Calculated properties

With optB86b-vdW, we obtain for As on the Pt site (AsPt) in L12 TiPt$_{3}$ (Pm$\bar{3}$m) (1 out of 24) (remark: doubtful: it includes the strain energy of another functional's geometry) a substitution energy of 2.41 eV.
Calculations on As substituting for Ge (9-fold site) in Y5Ge3 (Fmmm) (1 in 12) with r2SCAN meta-GGA yield a substitution energy of -0.94 eV.
With DFT-LDA, we obtain for Cu on the Zn site (CuZn) (next to 3 Hf, 8 Ni and 3 Zn) in trigonal HfNi$_{3}$Zn$_{2}$ (P$\bar{3}$m1) (1 out of 12) (remark: doubtful: it includes the strain energy of another functional's geometry) a substitution energy of 0.50 eV.
Calculations on Cl on the S site (ClS) (site 5 of 6) in rhombohedral Mg$_{3}$CdZn$_{2}$S$_{6}$ (R3m) (1 out of 18) with r²SCAN+D3(BJ) (remark: doubtful: it includes the strain energy of another functional's geometry) yield a substitution energy of 1.34 eV.
Calculations on Bi substituting for Ge (next to 3 Ge and 1 Si) in SiGe (Cmc21) (1 in 18) with GGA-PBEsol yield a substitution energy of 1.08 eV.
With MACE-MPA-0 (machine-learned potential), we obtain for Fe on the Ni site (FeNi) in cubic HfCoNiIn (F$\bar{4}$3m) (1 out of 8) a substitution energy of 0.63 eV.
Calculations on Cd substituting for Zn in Ba2ZnO2Cl2 (C2/m) (1 in 6) with r2SCAN meta-GGA yield a substitution energy of 0.74 eV.
Calculations on Na on the Zr site (NaZr) in cubic Zr$_{6}$PtPd (Pm$\bar{3}$) (1 out of 24) with r²SCAN+SOC (remark: doubtful: it includes the strain energy of another functional's geometry) yield a substitution energy of 2.28 eV.